DFT results

compound; symmetry; case; method; remark; result
zinc-blende GaAs; F-43m; Si on Ga's site next to a vacancy of Ga, charge 0, spin 1, about C1 symmetry, nucleus: As with 1 Si at 2.36 Å and 2 Ga at 2.46 to 2.48 Å, 3.9 Å from the atom with the most spin; DD-PBE0 on HSE06 geometries; the ground state is unsure; spin-up minus spin-down electron count in the atom's Voronoi cell 0.066 electrons
monoclinic HfO2; -; Cu_i-Ca_Hf, charge +2, spin 1/2, about C1 symmetry, nucleus: Cu with 4 O at 1.80 to 1.83 Å, 1 Ca at 2.56 Å and 1 Hf at 2.60 Å, part of the defect, 3.86 Å from the atom with the most spin; DD-PBE0 on HSE06 geometries; -; spin-up minus spin-down electron count in the atom's Voronoi cell -0.001 electrons
4H-SiC; -; Mo_i defect, 4H polytype, charge +1, spin 1/2, about C3v symmetry, nucleus: C with 4 Si at 1.83 to 2.06 Å and 1 Mo at 2.19 Å, 2.19 Å from the atom with the most spin, mean of 3 alike; r2SCAN on HSE06 geometries; -; spin-up minus spin-down electron count in the atom's Voronoi cell 0.065 electrons
c-Si; -; Cr_i-Sn_Si, charge +1, spin 5/2, about C2v symmetry, nucleus: Si with 4 Si at 2.33 to 2.35 Å, 4.8 Å from the atom with the most spin, mean of 2 alike; PBEsol on HSE06 geometries; -; spin-up minus spin-down electron count in the atom's Voronoi cell 0.021 electrons
wurtzite GaN; P63mc; F on N's site next to P on N's site, charge +1, spin 1/2, about C1 symmetry, nucleus: F with 3 Ga at 1.99 to 2.29 Å, part of the defect, 2.53 Å from the atom with the most spin; PBEsol on HSE06 geometries; this charge is never the stable one; spin-up minus spin-down electron count in the atom's Voronoi cell 0.104 electrons
ZrSiO4; I41/amd; La on Zr's site next to interstitial H, charge -1, spin 1/2, about C1 symmetry, nucleus: O with 1 Si at 1.60 Å and 2 Zr at 2.15 to 2.20 Å, 2.15 Å from the atom with the most spin; r2SCAN on HSE06 geometries; this charge is never the stable one; spin-up minus spin-down electron count in the atom's Voronoi cell 0.036 electrons
rutile SnO2; P42/mnm; In on Sn's site next to N on O's site, charge +3, spin 1/2, about C1 symmetry, nucleus: Sn with 6 O at 2.02 to 2.35 Å, 3.38 Å from the atom with the most spin; HSE06 hybrid DFT; -; "spin-up minus spin-down electron count in the atom's Voronoi cell 0.002 electrons; net s-electron spin within the atom's projector augmented-wave sphere 0.001 electrons; integrated p spin density inside the atomic PAW sphere 0.001 electrons; d-projected spin magnetization within the atom's PAW sphere 0.001 electrons"
diamond-cubic Ge; -; Si_Ge-S_Ge, at the measured lattice, charge +1, spin 1/2, about Cs symmetry, nucleus: Ge with 4 Ge at 2.44 to 2.45 Å, 3.92 Å from the atom with the most spin; r2SCAN on HSE06 geometries; -; spin-up minus spin-down electron count in the atom's Voronoi cell 0.033 electrons
zinc-blende GaP; F-43m; Pt on Ga's site, charge +1, spin 1, about Cs symmetry, nucleus: P with 4 Ga at 2.36 to 2.37 Å, 5.93 Å from the atom with the most spin, mean of 3 alike; HSE06 hybrid DFT; the ground state is unsure; "spin-up minus spin-down electron count in the atom's Voronoi cell 0.025 electrons; net s-electron spin within the atom's projector augmented-wave sphere 0.002 electrons; integrated p spin density inside the atomic PAW sphere 0.014 electrons"
corundum (Al2O3); -; Mo_Al defect, charge +1, spin 1, about C1 symmetry, nucleus: Mo with 6 O at 1.94 to 2.05 Å, part of the defect and with the most spin; HSE06 hybrid DFT; -; "spin-up minus spin-down electron count in the atom's Voronoi cell 1.577 electrons; net s-electron spin within the atom's projector augmented-wave sphere 0.006 electrons; d-projected spin magnetization within the atom's PAW sphere 1.474 electrons; atomic f spin population ρ_f (PAW sphere) 0.002 electrons"
monoclinic ZrO2; P21/c; Cl on O's site next to Ta on Zr's site, charge 0, spin 1, on the O site with 3 Zr at a mean 2.09 Å, about C1 symmetry, nucleus: Zr with 6 O at 2.03 to 2.26 Å and 1 Cl at 2.61 Å, 3.63 Å from the atom with the most spin; r2SCAN on HSE06 geometries; -; spin-up minus spin-down electron count in the atom's Voronoi cell 0.011 electrons
β-Si3N4; P63/m; B on Si's site next to Ge on Si's site, charge 0, spin 1/2, about Cs symmetry, nucleus: Si with 4 N at 1.70 to 1.81 Å, 1.81 Å from the atom with the most spin; DD-PBE0 on HSE06 geometries; -; spin-up minus spin-down electron count in the atom's Voronoi cell 0.002 electrons
hexagonal La2O3; -; Bi_La defect, charge +1, spin 1/2, about C3v symmetry, nucleus: La with 7 O at 2.35 to 2.74 Å, 3.58 Å from the atom with the most spin, mean of 3 alike; PBEsol on HSE06 geometries; this charge is never the stable one; spin-up minus spin-down electron count in the atom's Voronoi cell -0.002 electrons
quartz (SiO2); P3_221; Na_i-Mg_Si, charge 0, spin 1/2, about C1 symmetry, nucleus: Si with 4 O at 1.60 to 1.62 Å, 3.47 Å from the atom with the most spin; r2SCAN on HSE06 geometries; -; spin-up minus spin-down electron count in the atom's Voronoi cell 0.002 electrons
cubic Y2O3; Ia-3; Zr on Y's site next to a vacancy of Y, charge -1, spin 1/2, on the Y site with 6 O at a mean 2.28 Å and the Y site with 6 O at a mean 2.28 Å, about C1 symmetry, nucleus: Y with 6 O at 2.23 to 2.32 Å, 2.3 Å from the atom with the most spin; PBEsol on HSE06 geometries; this charge is never the stable one; spin-up minus spin-down electron count in the atom's Voronoi cell -0.007 electrons
HfZrO4; Pc; Y_Zr-Ta_Hf, polar orthorhombic phase, Hf and Zr in alternate (001) planes, charge -1, spin 1/2, about C1 symmetry, nucleus: Hf with 7 O at 2.05 to 2.28 Å, 3.79 Å from the atom with the most spin; PBEsol on HSE06 geometries; -; spin-up minus spin-down electron count in the atom's Voronoi cell 0.005 electrons
HfSiO4; I4_1/amd; B_Si-B_Si, charge -1, spin 1/2, about C1 symmetry, nucleus: Si with 4 O at 1.62 to 1.63 Å, 3.21 Å from the atom with the most spin; PBEsol on HSE06 geometries; this charge is never the stable one; spin-up minus spin-down electron count in the atom's Voronoi cell -0.001 electrons
cubic In2O3; -; N_O-Ga_In, charge 0, spin 1/2, on the In site with 6 O at a mean 2.19 Å, about C1 symmetry, nucleus: In with 5 O at 2.15 to 2.23 Å and 1 N at 2.18 Å, 2.18 Å from the atom with the most spin; PBEsol on HSE06 geometries; -; spin-up minus spin-down electron count in the atom's Voronoi cell -0.006 electrons